1. homogeneous gas-phase protolytic reaction between MoF₅I and HI producing MoF₄I₂ and HF: transition-state theory with Eckart tunneling on ωB97M-V//ωB97X-D3(BJ) (remark: this method missed its lab check on rates) log10 of the rate constant in cm³ molecule⁻¹ s⁻¹ (100 °C, high-pressure limit) -25.3, log10 of the rate constant in cm³ molecule⁻¹ s⁻¹ (200 °C, high-pressure limit) -22.8, log10 of the rate constant in cm³ molecule⁻¹ s⁻¹ (300 °C, high-pressure limit) -21.1, log10 of the rate constant in cm³ molecule⁻¹ s⁻¹ (400 °C, high-pressure limit) -19.9
2. protolysis reaction ReCl₅(g) + CH₃CH(CH₃)OH(g) → Re(CH₃CH(CH₃)O)Cl₄(g) + HCl(g): transition-state theory with Eckart tunneling on ωB97M-V//ωB97X-D3(BJ) (remark: this method missed its lab check on rates; strong spin-orbit coupling is left out) log10 of the rate constant in cm³ molecule⁻¹ s⁻¹ (100 °C, high-pressure limit) -14.5, log10 of the rate constant in cm³ molecule⁻¹ s⁻¹ (200 °C, high-pressure limit) -14.6, log10 of the rate constant in cm³ molecule⁻¹ s⁻¹ (300 °C, high-pressure limit) -14.7, log10 of the rate constant in cm³ molecule⁻¹ s⁻¹ (400 °C, high-pressure limit) -14.7
3. homogeneous gas-phase protolytic reaction between W(OH)Cl₅ and H₂O producing W(OH)₂Cl₄ and HCl: transition-state theory with Eckart tunneling on CCSD(T)//ωB97X-D3(BJ) (remark: the same calculation in ωB97M-V missed its lab check on rates; its basis overbinds saddles with such heavy atoms, so the barrier is probably too low) log10 of the rate constant in cm³ molecule⁻¹ s⁻¹ (100 °C, high-pressure limit) -23.5, log10 of the rate constant in cm³ molecule⁻¹ s⁻¹ (200 °C, high-pressure limit) -21.6, log10 of the rate constant in cm³ molecule⁻¹ s⁻¹ (300 °C, high-pressure limit) -20.2, log10 of the rate constant in cm³ molecule⁻¹ s⁻¹ (400 °C, high-pressure limit) -19.3
4. gas-phase ligand-exchange reaction MoHCl₃ + SiH₄ → MoH₂Cl₂ + SiH₃Cl: transition-state theory with Eckart tunneling on PW6B95-D3(BJ)//ωB97X-D3(BJ) (remark: not checked against measurements) log10 of the rate constant in cm³ molecule⁻¹ s⁻¹ (100 °C, high-pressure limit) -25.3, log10 of the rate constant in cm³ molecule⁻¹ s⁻¹ (200 °C, high-pressure limit) -22.7, log10 of the rate constant in cm³ molecule⁻¹ s⁻¹ (300 °C, high-pressure limit) -21.0, log10 of the rate constant in cm³ molecule⁻¹ s⁻¹ (400 °C, high-pressure limit) -19.7
5. the gas-phase protolysis Sc(Me-amd)Cp2 + CH3OH → Sc(CH3O)Cp2 + HMe-amd, HMe-amd: N,N'-dimethylacetamidine, Me-amd: N,N'-dimethylacetamidinate: transition-state theory with Eckart tunneling on PW6B95-D3(BJ)//ωB97X-D3(BJ) (remark: the same calculation in ωB97M-V missed its lab check on rates; overstated, as the saddle lies below the reactants) log10 of the rate constant in cm³ molecule⁻¹ s⁻¹ (100 °C, high-pressure limit) -14.8, log10 of the rate constant in cm³ molecule⁻¹ s⁻¹ (200 °C, high-pressure limit) -15.0, log10 of the rate constant in cm³ molecule⁻¹ s⁻¹ (300 °C, high-pressure limit) -15.1, log10 of the rate constant in cm³ molecule⁻¹ s⁻¹ (400 °C, high-pressure limit) -15.1
6. gas-phase ligand exchange MoH2(EtCp)2 + SiH2Cl2 → MoH(EtCp)2Cl + SiH3Cl: transition-state theory with Eckart tunneling on r²SCAN-D4//ωB97X-D3(BJ) (remark: not checked against measurements) log10 of the rate constant in cm³ molecule⁻¹ s⁻¹ (100 °C, high-pressure limit) -32.2, log10 of the rate constant in cm³ molecule⁻¹ s⁻¹ (200 °C, high-pressure limit) -28.8, log10 of the rate constant in cm³ molecule⁻¹ s⁻¹ (300 °C, high-pressure limit) -26.5, log10 of the rate constant in cm³ molecule⁻¹ s⁻¹ (400 °C, high-pressure limit) -24.9
7. reaction of Cu(dmap)2 with CH₃ in the gas phase to form Cu(CH₃N(CH₃)CH₂C(CH₃)O)(dmap) + CH₄, dmap: 1-dimethylamino-2-propoxide: transition-state theory with Eckart tunneling on ωB97M-V//ωB97X-D3(BJ) (remark: not checked against measurements; spin-contaminated) log10 of the rate constant in cm³ molecule⁻¹ s⁻¹ (100 °C, high-pressure limit) -16.4, log10 of the rate constant in cm³ molecule⁻¹ s⁻¹ (200 °C, high-pressure limit) -15.8, log10 of the rate constant in cm³ molecule⁻¹ s⁻¹ (300 °C, high-pressure limit) -15.3, log10 of the rate constant in cm³ molecule⁻¹ s⁻¹ (400 °C, high-pressure limit) -14.9
8. the gas-phase protolysis WCl6 + H2O2 → W(OOH)Cl5 + HCl: transition-state theory with Eckart tunneling on CCSD(T)//ωB97X-D3(BJ) (ωB97X-V for some structures) (remark: the same calculation in ωB97M-V missed its lab check on rates; its basis overbinds saddles with such heavy atoms, so the barrier is probably too low) log10 of the rate constant in cm³ molecule⁻¹ s⁻¹ (100 °C, high-pressure limit) -25.1, log10 of the rate constant in cm³ molecule⁻¹ s⁻¹ (200 °C, high-pressure limit) -22.6, log10 of the rate constant in cm³ molecule⁻¹ s⁻¹ (300 °C, high-pressure limit) -20.9, log10 of the rate constant in cm³ molecule⁻¹ s⁻¹ (400 °C, high-pressure limit) -19.7
9. homogeneous gas-phase protolytic reaction between Ti(CH₃)Cl₃ and CH₃OH producing Ti(CH₃O)(CH₃)Cl₂ and HCl: transition-state theory with Eckart tunneling on ωB97M-V//ωB97X-D3(BJ) (remark: this method missed its lab check on rates) log10 of the rate constant in cm³ molecule⁻¹ s⁻¹ (100 °C, high-pressure limit) -16.7, log10 of the rate constant in cm³ molecule⁻¹ s⁻¹ (200 °C, high-pressure limit) -16.2, log10 of the rate constant in cm³ molecule⁻¹ s⁻¹ (300 °C, high-pressure limit) -15.8, log10 of the rate constant in cm³ molecule⁻¹ s⁻¹ (400 °C, high-pressure limit) -15.5
10. homogeneous gas-phase protolytic reaction between HfCl₃I and HI producing HfCl₂I₂ and HCl: transition-state theory with Eckart tunneling on r²SCAN-D4//ωB97X-D3(BJ) (remark: the same calculation in ωB97M-V missed its lab check on rates) log10 of the rate constant in cm³ molecule⁻¹ s⁻¹ (100 °C, high-pressure limit) -17.0, log10 of the rate constant in cm³ molecule⁻¹ s⁻¹ (200 °C, high-pressure limit) -16.2, log10 of the rate constant in cm³ molecule⁻¹ s⁻¹ (300 °C, high-pressure limit) -15.6, log10 of the rate constant in cm³ molecule⁻¹ s⁻¹ (400 °C, high-pressure limit) -15.1
11. gas-phase ligand-exchange reaction HfH₂F₂ + SiH₄ → HfH₃F + SiH₃F: transition-state theory with Eckart tunneling on CCSD(T)//ωB97X-D3(BJ) (remark: not checked against measurements; its basis overbinds saddles with such heavy atoms, so the barrier is probably too low) log10 of the rate constant in cm³ molecule⁻¹ s⁻¹ (100 °C, high-pressure limit) -28.2, log10 of the rate constant in cm³ molecule⁻¹ s⁻¹ (200 °C, high-pressure limit) -25.1, log10 of the rate constant in cm³ molecule⁻¹ s⁻¹ (300 °C, high-pressure limit) -23.0, log10 of the rate constant in cm³ molecule⁻¹ s⁻¹ (400 °C, high-pressure limit) -21.5
12. reaction MoF₅(g) + SiHCl₃(g) → Mo(SiCl₃)F₄(g) + HF(g): transition-state theory with Eckart tunneling on PBE0-D3(BJ)//ωB97X-D3(BJ) (ωB97X-V for some structures) (remark: not checked against measurements) log10 of the rate constant in cm³ molecule⁻¹ s⁻¹ (100 °C, high-pressure limit) -34.3, log10 of the rate constant in cm³ molecule⁻¹ s⁻¹ (200 °C, high-pressure limit) -30.3, log10 of the rate constant in cm³ molecule⁻¹ s⁻¹ (300 °C, high-pressure limit) -27.6, log10 of the rate constant in cm³ molecule⁻¹ s⁻¹ (400 °C, high-pressure limit) -25.7